Simulation summary

When Zn8AlGa (C2/m, monoclinic) (-1% biaxial strain in the (001) plane) is calculated with r2SCAN+D4 (remark: doubtful), the energy relative to the unstrained structure is 1.426 meV/atom.
We ran PET-OMat-S (machine-learned potential) on V5Cr3 (P4/mmm, tetragonal) (-1% uniaxial strain along [110]) and found that its energy relative to the unstrained structure is 0.149 meV/atom and its uniaxial tensile stress (negative in compression) is -0.411 GPa.
We ran MACE-MPA-0 (machine-learned potential) on NbGeC2 (P3m1, trigonal) (+1% biaxial strain in the (0001) plane) and found that its energy relative to the unstrained structure is 2.331 meV/atom and its mean in-plane stress (negative in compression) is 2.772 GPa.
When Ga8Te3Se5 (P3m1, trigonal) (+3% biaxial strain in the (0001) plane) is calculated with rev-vdW-DF2, the energy relative to the unstrained structure is 12.61 meV/atom and the mean in-plane stress (negative in compression) is 2.422 GPa.
We ran r²SCAN on Sc5Co4Pd (P4/mmm) (-3% biaxial strain in the (001) plane) (remark: doubtful) and found that its energy relative to the unstrained structure is 21.16 meV/atom.
When RuIn3 (P42/mnm, tetragonal) (+2% biaxial strain in the (110) plane) is calculated with PET-OMat-S+D3(BJ) (machine-learned potential), the energy relative to the unstrained structure is 8.868 meV/atom and the mean in-plane stress (negative in compression) is 3.079 GPa.
We ran PET-OMat-S (machine-learned potential) on Zn2In2As2SeS (Pm, monoclinic) (+3.38% shear strain between [100] and [010]) and found that its energy relative to the unstrained structure is 1.490 meV/atom and its shear stress is 0.534 GPa.
We ran r²SCAN on monoclinic BaBiO3 (C2/m) (-1.5% uniaxial strain along [001]) and found that its energy relative to the unstrained structure is 1.843 meV/atom and its uniaxial tensile stress (negative in compression) is -2.346 GPa.